DFT results

According to r²SCAN, the (210) surface of AgZnF3 (space group Pm-3m) (ending in AgF over ZnF2, from the bulk band edges) has an ionization potential (IP) of 7.05 eV.
At the r²SCAN level, HgKRb3Cs (space group P2_1/m) shows a magnetic moment of 0.00 μ_B/atom.
According to PBE0, a hafnium–tungsten defect pair (Hf(In)–W(In)) in bixbyite In2O3 (remark: Hf_In–W_In(+4) may not be converged) has a (+3/+4) transition level above the valence band of 2.56 eV.
According to r²SCAN, a statistically disordered mixed crystal of Y0.125Sc0.875VO4 (space group I4_1/amd) has a cell volume per atom of 11.9 A^3/atom.
At the PBE0 level, B on Si's site next to P on Si's site in Si2N2O (space group Cmc21) (remark: some electrons of B_Si–P_Si(-4) may be the host's own; B_Si–P_Si(-4) may not be converged; the host may rearrange around B_Si–P_Si(-4)) shows a (−4/−2) transition level above the valence band of 6.92 eV.
According to r²SCAN, Rh2SmB2C (space group I4/mmm) has a ΔEf of -0.68 eV per atom.
At the HSE level, a gallium self-interstitial in ordered Ga0.8Al0.2Sb (space group R3m) (remark: further charges may be stable) shows a (0/+1) donor level above the valence band of 0.96 eV and a (0/+1) donor level below the conduction band of 0.00 eV.
At the r²SCAN level, cristobalite-type BPO4 (space group I-4) shows a B–O nearest-neighbor distance of 1.46 Å and a P–O nearest-neighbor distance of 1.53 Å.
According to r²SCAN with HSE06 band edges, substitutional nitrogen on the oxygen site in alpha-Mo3Bi2O12 (Wyckoff position 4e at (0.38, 0.21, 0.43)) (remark: further charges may be stable) has a ZPL of the conduction-band-to-defect transition (initial charge state 0) of 2.47 eV, a lattice relaxation energy for electron capture by the 0 charge state of 1.07 eV, an average phonon energy ⟨ħω⟩ for electron trapping at a defect of charge 0 of 54 meV, a lower-bound estimate of the Huang–Rhys parameter S for electron trapping in charge state 0 of 20.1, a classical barrier for electron capture by multiphonon emission at a center of charge 0 of 0.45 eV and a luminescence band maximum for radiative capture of an electron by the defect with charge 0 of 1.40 eV.
At the r²SCAN level, a monoclinic ScSr2SbO6(0 0 1) slab (terminated by 2 O over ScSb, from the bulk band edges) shows an electron affinity (EA) of 1.57 eV.
At the r²SCAN with HSE06 band edges level, substitutional fluorine on the oxygen site in ZrLu2O5 (space group Cmcm) (Wyckoff position 8f (0, 0.05, 0.62), at the chemical potential limit most favorable to the defect) shows a formation energy with the Fermi level at midgap of -0.97 eV.
At the r²SCAN with HSE06 band edges level, substitutional fluorine on the oxygen site in SrO3 (space group Aea2) (Wyckoff site 8b, x = 0.12, y = 0.14, z = 0.62) (remark: further charges may be stable; Its formation energy is below zero at every Fermi level, so either the crystal takes up this defect in bulk, or a competing phase that would limit it isn't listed) shows a number of singly occupied orbitals in the 0 charge state of 1 and a number of singly occupied orbitals in the -1 charge state of 0.00.
According to r²SCAN with HSE06 band edges, substitutional fluorine on the oxygen site in AgKO (space group I4/mmm) has a 300 K emission peak width (FWHM) for capture of a VBM hole by the 0 charge state of 0.50 eV.
According to HSE, Se on In's site in ScInSe2 (space group R3m) has a (−1/0) acceptor level above the valence band of 0.00 eV and a (−1/0) acceptor level below the conduction band of 0.40 eV.
At the PBE0 level, an indium–tin defect pair (In(Hf)–Sn(Hf)) in monoclinic HfO2 (remark: the host may rearrange around In_Hf–Sn_Hf(+1)) shows a (0/+1) donor level above the valence band of 0.71 eV.
According to r²SCAN with HSE06 band edges, a selenium vacancy in kesterite SnZnCu2Se4 (at the chemical potential limit most favorable to the defect) (remark: further charges may be stable) has a formation energy with the Fermi level at midgap of 1.38 eV.
According to r²SCAN, a kappa-phase Mo4Zr9B(0001) slab (terminated by half a layer of Mo over 3 Zr) has an average surface stress (fxx + fyy)/2 (positive in tension) of 2.6 N/m.
At the r²SCAN+rVV10 with HSE06 band edges level, Bi on Pb's site in Pb2Ti3O8 (space group C2/m) (remark: further charges may be stable) shows a number of singly occupied orbitals in the +1 charge state of 0.00, a number of singly occupied orbitals in the 0 charge state of 1 and a number of singly occupied orbitals in the -1 charge state of 0.00.
According to DD-RSH-CAM, substitutional nitrogen on the oxygen site in Bi2DyO4I (space group P4/mmm) (remark: 4f levels left out) has a (+2/+3) triple donor level above the valence band of 0.69 eV and a (+2/+3) triple donor level below the conduction band of 1.91 eV.
According to r²SCAN, a Ti2RhSr3O9(0001) slab (space group P-3m1) (terminated by half a layer of Rh over SrO3) has an atom-projected moment m of the Rh atoms closest to the surface of 0.39 μ_B.
According to r²SCAN, a L21 AlMnCu2(1 1 1) slab (terminated by half a layer of Mn over Cu) has a surface energy of 1.89 J/m².
According to r²SCAN with HSE06 band edges, an antimony vacancy in Sr3SbBO3 (space group P6_3/mmc) has a number of singly occupied orbitals in the +2 charge state of 1, a number of singly occupied orbitals in the +1 charge state of 0.00, a number of singly occupied orbitals in the 0 charge state of 1 and a number of singly occupied orbitals in the -1 charge state of 2.
According to r²SCAN, the (001) surface of NiPdSi2 (space group Pmc21) (ending in Si over NiPd) has a workfunction of 4.94 eV.
According to r²SCAN, an IrRh3Ba2Ge4(1 0 0) slab (space group P-4m2) (terminated by BaRhIrGe2 over BaRh2Ge2) has a workfunction of 3.81 eV.
At the HSE level, a zinc vacancy in InZnAsTe (space group R3m) (remark: further charges may be stable) shows a (−2/+2) transition level above the valence band of 0.14 eV and a (−2/+2) transition level below the conduction band of 0.87 eV.
According to HSE, an aluminum–fluorine defect pair (Al(Ga)–F(O)) in monoclinic Ga2O3 (remark: shallow levels aren't counted) has an energetically favoured charge state throughout the gap of 1 e.
At the r²SCAN+rVV10 with HSE06 band edges level, Fe on Bi's site in BiPS4 (space group Ibca) (site 8e at 0 0.25 0.11) (remark: further charges may be stable) shows a 300 K emission peak width (FWHM) for capture of a VBM hole by the -1 charge state of 0.37 eV.
At the HSE level, a BaS3(0 0 1) slab (space group P2_12_12) (terminated by S over S and BaS, from the bulk band edges) shows an ionization potential (IP) of 6.19 eV.
At the HSE level, a cadmium vacancy in ordered Cd0.5Zn0.5Te (space group P-4m2) (remark: further charges may be stable) shows a (0/+2) transition level above the valence band of 0.05 eV, a (0/+2) transition level below the conduction band of 1.77 eV, a (−1/0) acceptor level above the valence band of 0.41 eV, a (−1/0) acceptor level below the conduction band of 1.41 eV, a (−2/−1) double acceptor level above the valence band of 0.53 eV and a (−2/−1) double acceptor level below the conduction band of 1.29 eV.
According to r²SCAN, an orthorhombic Cu2BaS2(0 0 1) slab (terminated by CuS over Cu) has a vertical relaxation of surface copper (negative towards the centre of the slab) of -0.41 Å and a vertical relaxation of surface sulfur (negative towards the centre of the slab) of 0.15 Å.
At the RPA+ on HSE06's orbitals level, Cl migration by the interstitial mechanism in BN (zinc-blende, charge +1) (remark: this method missed its lab check) shows a migration energy for three-dimensional diffusion of 2.71 eV.
At the r²SCAN level, a skutterudite RhAs3(2 1 1) slab (terminated by As over 2 Rh and, on the other side, terminated by As over As and As) shows an averaged surface energy E_surf of 1.37 J/m² and an average tensile surface stress (τ11 + τ22)/2 of 0.7 N/m.